At the PET-MAD, Reuss's bound at 300 K (on a structure that the potential relaxed and DFT didn't) level, KBiTi2O6 [Pmm2, #25] shows a Reuss bulk modulus at 300 K by a learned potential of 37 GPa.